First-principles data

Calculations on Er$_{3}$Mn$_{4}$Co$_{5}$Pb$_{6}$ (No. 65) with PBE yield a formation energy from the elements of 0.24 eV per atom.
With LDA, we obtain for ordered PtPdSi$_{1.5}$Ge$_{0.5}$ (No. 6) (remark: doubtful: it includes the strain energy of another functional's geometry) a formation energy from the elements of -0.62 eV per atom.
With PBEsol, we obtain for PtCu (No. 187) a formation energy from the elements of -0.13 eV per atom.
With PBE+D3, we obtain for BaSr2Sb2 (Cmc21) (remark: doubtful: it relaxed to a cell whose proportions differ from the given one's by over 8%) a formation energy from the elements of -1.04 eV per atom.
With r2SCAN+D3(BJ), we obtain for Sn$_{5}$ZnO$_{6}$ (No. 6) a formation energy from the elements of -1.39 eV per atom.
Calculations on Ni3PbTeO8 (Fdd2) with PBE+U yield a formation energy from the elements of -1.17 eV per atom.
With r2SCAN, we obtain for ordered Ge$_{0.5}$Si$_{0.5}$O$_{2}$ (No. 31) (remark: doubtful: it includes the strain energy of another functional's geometry) a formation energy from the elements of -2.36 eV per atom.
Calculations on ordered Hf$_{0.75}$Zr$_{0.25}$S$_{2}$ (No. 164) with rev-vdW-DF2 (remark: doubtful: it includes the strain energy of another functional's geometry) yield a formation energy from the elements of -1.79 eV per atom.
With LDA, we obtain for TlInAsCl (No. 69) a formation energy from the elements of -0.40 eV per atom.
Calculations on CaMgNCl (No. 119) with r2SCAN yield a formation energy from the elements of -1.34 eV per atom.
Calculations on MgSiO3 (Imm2) with PBEsol yield a formation energy from the elements of -2.69 eV per atom. Measurements on MgSiO3 (I) find a formation enthalpy of -1548.9 kJ/mol (298.15 K, HF solution calorimetry).
Calculations on MnZn$_{5}$O$_{6}$ (No. 156) with PBE yield a formation energy from the elements of -1.41 eV per atom.
With PET-OMat-S (machine-learned potential), we obtain for Ni$_{7}$Al$_{2}$Ga$_{2}$ (No. 187) a formation energy from the elements of -0.36 eV per atom.
Calculations on MnSbS$_{2}$Br (No. 12) (in the ferromagnetic phase) with PBEsol yield a formation energy from the elements of -0.53 eV per atom.
With PBE+D3(BJ), we obtain for Li6CdIn5 (P3m1) (remark: doubtful: it includes the strain energy of another functional's geometry) a formation energy from the elements of -0.33 eV per atom.
Calculations on stannite Cu$_{2}$HgSiTe$_{4}$ (No. 121) with r2SCAN yield a formation energy from the elements of -0.15 eV per atom.